First-principles data

1. ordered W₀.₅Mo₀.₅O₃ (space group P4mm), under -1.5% of biaxial strain in the (001) plane: DFT-PBE lattice parameter a 5.251 Å, lattice parameter c 4.170 Å
2. ordered Mg₀.₅Zn₀.₅O (space group Pmmm): DFT-PBEsol lattice parameter a 3.005 Å, b lattice parameter 4.240 Å, lattice parameter c 8.994 Å, density ρ 5.290 g/cc, average nearest-neighbor distance 2.107 Å, average nearest-neighbor distance around Mg (CN = 6) 2.110 Å
3. TiNb2Al9 (space group C2/m): DFT (LDA) lattice parameter a 13.70 Å, b lattice parameter 5.363 Å, lattice parameter c 5.033 Å, density ρ 4.304 g/cc, average nearest-neighbor distance 2.671 Å, angle between the a and c axes of the conventional cell 96.28 °
4. ordered TaAs₀.₅P₀.₅ (space group Imm2), Nb_Ta (next to 2 As and 4 P), 5.56% Nb: DFT-PBEsol lattice parameter a 3.352 Å, b lattice parameter 3.391 Å, lattice parameter c 11.45 Å, mean distance between the dopant and its 6 nearest neighbours 2.562 Å, ΔV/V (per-atom volumes) 0.021 %